Simulation summary

1. amorphous TiO2 with 4.1 OH per nm², reaction O-H* + Ru(acac)3 → O-Ru(acac)2* + Hacac (Ru(acac)3 = tris(acetylacetonato)ruthenium), 1.46 nm² cell: rev-vdW-DF2//r2SCAN+rVV10 (remark: not checked against measurements; one patch of a glass that a learned potential made) ΔE_rxn (separated reactants → adsorbed products) -0.97 eV, reaction energy between isolated reactants and isolated products 0.58 eV, reaction energy from the separated reactants to the separated products, with the surface annealed -0.34 eV, energy of desorption of the volatile product 1.54 eV
2. c-[C(CHCH)CH(O)CHCHCHCH]* + O* → c-[C(CHC)CH(O)CHCHCHCH]* + OH* on Ru(10-11): rev-vdW-DF2 (remark: not checked against measurements) reaction energy with each species adsorbed separately 0.17 eV
3. Cu₂O(100) with 5.6×10¹⁴ cm⁻² bridging OH (copper native oxide model), reaction Mo(C6H6)2 → C12H11Mo* + H* (by C-H scission), slab cell with a surface area of 1.43 nm²: rev-vdW-DF2//r2SCAN+rVV10 (remark: not checked against measurements; a structure isn't fully relaxed) reaction energy before product desorption, relative to the separated reactants, with the surface annealed -0.79 eV
4. elementary step AlH₃Cl* + RuCl₃* → RuHCl₃* + AlH₂Cl* on Al-terminated RuAl(100): rev-vdW-DF2 (remark: this method puts whole depositions too far uphill; a bond is so stretched that an adsorbate may be little more than its pieces) reaction energy with each species adsorbed separately -0.23 eV
5. Si(100)-(2×1) surface with every surface dimer terminated by one F per atom, etch step (*Si)SiF3 + F(g) → *Si• + SiF4(g) (F• breaking the last Si-Si back bond; once the site has reacted with 2 F2), A = 1.18 nm² per surface cell: RPBE//r2SCAN+rVV10 (remark: not checked against measurements) ΔE (separated reactants → separated products) -5.11 eV
6. splitting of adsorbed PF₂ into adsorbed PF and one fluorine adatom on the silicon-terminated (10-11) plane of hexagonal MoSi₂: RPBE//rev-vdW-DF2 (remark: not checked against measurements; the surface itself rearranges) reaction energy with each species adsorbed separately -0.39 eV
7. SiClCH₃* fragmentation step giving CH₃* + SiCl* on a NiSi(111) slab with an Ni/Si mixed termination: r2SCAN+rVV10//rev-vdW-DF2 (remark: not checked against measurements) reaction energy with each species adsorbed separately -0.96 eV
8. amorphous SiO₂ with 1.4 × 10¹⁴ free OH groups/cm², etch step (*O)3SiF + HF(g) + HF(g) → (*O)2SiF2 + *OH + HF(g) (HF breaking the Si-O back bond, with a second HF as the proton's relay), central Si with r(Si–F) = 1.58 Å and r(Si–O) = 1.62, 1.64, 1.66 Å before reaction, scissile bond 1.66 Å, A_cell = 1.45 nm²: RPBE//r2SCAN+rVV10 (remark: not checked against measurements; one patch of a glass that a learned potential made; one site of one small amorphous model; the surface is metastable, as it has a lower form) ΔE_rxn with reactants and products at infinite separation -1.32 eV, reaction energy ΔE at the most favourable site found (isolated reactants to isolated products) -1.37 eV, ΔE (separated reactants → adsorbed products) -1.37 eV, E_des of the gaseous product 0.06 eV